Simulation summary

1. Sm$_{2}$Te$_{3}$ (No. 62): r2SCAN crystal density 7.10 g/cm³, decomposition energy ΔE$_{d}$ (compound minus competing phases) -59 meV/atom [expt.: density = 7.31 g/cm³ (orthorhombic)]
2. C14 SrMg$_{2}$ (No. 194): PBEsol crystal density 2.47 g/cm³, decomposition energy ΔE$_{d}$ (compound minus competing phases) -38 meV/atom, total DOS at the Fermi energy 0.72 per eV per atom
3. BaRh$_{2}$Zn$_{3}$ (No. 63): r²SCAN+rVV10 crystal density 7.83 g/cm³, decomposition energy ΔE$_{d}$ (compound minus competing phases) -8 meV/atom, energy of cohesion 3.57 eV/atom, total DOS at the Fermi energy 0.37 per eV per atom
4. Ca7ZnV8O16 (C2/m): HSE06 crystal density 4.62 g/cm³, decomposition energy ΔE$_{d}$ (compound minus competing phases) 70 meV/atom
5. BaDyCuTe$_{3}$ (No. 63): r²SCAN+rVV10 crystal density 6.72 g/cm³, decomposition energy ΔE$_{d}$ (compound minus competing phases) -37 meV/atom
6. Ta11Ga4 (P2/m): r2SCAN crystal density 14.67 g/cm³, energy of cohesion 6.80 eV/atom, total DOS at the Fermi energy 0.57 per eV per atom
7. Sr$_{3}$Pd$_{4}$Sb$_{4}$ (No. 71): r2SCAN crystal density 6.94 g/cm³, decomposition energy ΔE$_{d}$ (compound minus competing phases) -1 meV/atom, energy of cohesion 3.84 eV/atom, total DOS at the Fermi energy 0.41 per eV per atom
8. tetragonal GeS2 (I-42d): r²SCAN+rVV10 crystal density 3.25 g/cm³, decomposition energy ΔE$_{d}$ (compound minus competing phases) -118 meV/atom, energy of cohesion 3.80 eV/atom [expt.: GeS2 (orthorhombic, Fdd2): density = 2.94 g/cm³ (287 K); GeS2 (phase not stated): cohesive energy = 3.63 eV per atom (heats of formation)]
9. AgCu7In8S16 (I-4): HSE06 crystal density 4.70 g/cm³, decomposition energy ΔE$_{d}$ (compound minus competing phases) 4 meV/atom
10. CuBe$_{2}$GaTe$_{4}$ (No. 82): r²SCAN+rVV10 crystal density 5.58 g/cm³, decomposition energy ΔE$_{d}$ (compound minus competing phases) 13 meV/atom, energy of cohesion 3.48 eV/atom
11. orthorhombic perovskite HoGaO$_{3}$: r2SCAN crystal density 8.66 g/cm³, decomposition energy ΔE$_{d}$ (compound minus competing phases) 27 meV/atom
12. CaCu$_{6}$O$_{8}$ (No. 225): r2SCAN crystal density 4.75 g/cm³, decomposition energy ΔE$_{d}$ (compound minus competing phases) 78 meV/atom, energy of cohesion 4.25 eV/atom, total DOS at the Fermi energy 0.16 per eV per atom
13. MgAl$_{2}$Se$_{4}$ (No. 166): r2SCAN crystal density 3.79 g/cm³, decomposition energy ΔE$_{d}$ (compound minus competing phases) 29 meV/atom, energy of cohesion 3.85 eV/atom
14. Ta$_{3}$Ru$_{5}$B$_{2}$ (No. 127): r2SCAN crystal density 13.44 g/cm³, decomposition energy ΔE$_{d}$ (compound minus competing phases) -57 meV/atom, energy of cohesion 7.36 eV/atom, total DOS at the Fermi energy 0.12 per eV per atom
15. Mn4SiP (Pnma): r2SCAN crystal density 6.17 g/cm³, decomposition energy ΔE$_{d}$ (compound minus competing phases) 11 meV/atom, energy of cohesion 3.93 eV/atom, total DOS at the Fermi energy 0.40 per eV per atom
16. Y$_{2}$MgS$_{3}$ (No. 164): r2SCAN crystal density 4.10 g/cm³, decomposition energy ΔE$_{d}$ (compound minus competing phases) 42 meV/atom, energy of cohesion 5.16 eV/atom, total DOS at the Fermi energy 0.29 per eV per atom
17. CaNi2As2 (I4/mmm): r2SCAN crystal density 6.26 g/cm³, decomposition energy ΔE$_{d}$ (compound minus competing phases) -20 meV/atom, energy of cohesion 4.14 eV/atom, total DOS at the Fermi energy 0.46 per eV per atom
18. La$_{3}$CrTi$_{3}$O$_{12}$ (No. 6): r²SCAN+U crystal density 5.71 g/cm³, decomposition energy ΔE$_{d}$ (compound minus competing phases) 38 meV/atom
19. PdAg6 (R-3m): r2SCAN crystal density 10.51 g/cm³, decomposition energy ΔE$_{d}$ (compound minus competing phases) 36 meV/atom, energy of cohesion 3.05 eV/atom, total DOS at the Fermi energy 0.24 per eV per atom
20. Zn$_{3}$MoN$_{4}$ (No. 31): r²SCAN+rVV10 crystal density 6.03 g/cm³, decomposition energy ΔE$_{d}$ (compound minus competing phases) -115 meV/atom, energy of cohesion 4.17 eV/atom
21. Fe7Ge3 (C2/m): r2SCAN crystal density 8.06 g/cm³, decomposition energy ΔE$_{d}$ (compound minus competing phases) 61 meV/atom, energy of cohesion 4.44 eV/atom, total DOS at the Fermi energy 0.51 per eV per atom
22. Ba24Bi15NbO64 (R3m): r2SCAN crystal density 6.51 g/cm³, decomposition energy ΔE$_{d}$ (compound minus competing phases) 95 meV/atom, energy of cohesion 4.60 eV/atom
23. HfNbGaC (No. 164): r2SCAN crystal density 9.58 g/cm³, decomposition energy ΔE$_{d}$ (compound minus competing phases) 35 meV/atom, energy of cohesion 6.53 eV/atom, total DOS at the Fermi energy 0.28 per eV per atom
24. Sc$_{3}$Ir$_{4}$Al (No. 47): r2SCAN crystal density 12.27 g/cm³, decomposition energy ΔE$_{d}$ (compound minus competing phases) 26 meV/atom, energy of cohesion 6.60 eV/atom, total DOS at the Fermi energy 0.09 per eV per atom